BaMn2Sn2 (space group I4/mmm, No. 139), neutral tin-on-manganese antisite defect (Sn_Mn), 25-atom simulation cell
functional: GGA-PBEsol
electronic density of states near the Fermi level (within about 0.4 eV): 0.591 states/eV per atom
spin polarization P close to the Fermi level: -2.05 %
net magnetic moment of the simulation cell (spin only): 4.299 μB
max. atomic spin moment ms: 3.634 μB

NiAs-type AlP
functional: r²SCAN-L
electronic density of states near the Fermi level (within about 0.4 eV): 0.178 states/eV per atom

A15 Ti3Ir (space group Pm-3n, No. 223), aluminum atom occupying a titanium lattice site (Al_Ti), substitution level 1/24
functional: r2SCAN meta-GGA
electronic density of states near the Fermi level (within about 0.4 eV): 1.176 states/eV per atom

Fe2Ir9Ni (space group P4/mmm, No. 123), neutral missing nickel atom (V_Ni), 48-atom simulation cell
functional: r²SCAN+rVV10
electronic density of states near the Fermi level (within about 0.4 eV): 1.027 states/eV per atom
spin polarization P close to the Fermi level: 14.89 %
net magnetic moment of the simulation cell (spin only): 30.66 μB
max. atomic spin moment ms: 3.201 μB

Rh7Sn (space group Fm-3m, No. 225), lead atom occupying a tin lattice site (Pb_Sn), substitution level 1/4
functional: HSE06 hybrid DFT
electronic density of states near the Fermi level (within about 0.4 eV): 0.739 states/eV per atom

TaRhGe (space group Pnma, No. 62)
functional: TASK
electronic density of states near the Fermi level (within about 0.4 eV): 0.294 states/eV per atom

ZrRuPdGa (space group I-4m2), neutral Zr vacancy, 32-atom cell
functional: r2SCAN meta-GGA
electronic density of states near the Fermi level (within about 0.4 eV): 0.400 states/eV per atom

Pd2CuIn (space group P4/mmm, No. 123), iron atom occupying a copper lattice site (Fe_Cu), substitution level 1/8
functional: GGA-PBEsol
electronic density of states near the Fermi level (within about 0.4 eV): 0.349 states/eV per atom
spin polarization P close to the Fermi level: -29.89 %
net magnetic moment of the simulation cell (spin only): 3.305 μB
max. atomic spin moment ms: 3.118 μB